Simulation summary

We ran r2SCAN meta-GGA on interstitial O in Zr2CuGeSi3 in Cmcm and found that its change in total magnetization of the cell upon insertion of one O atom is 0.00 Bohr magnetons.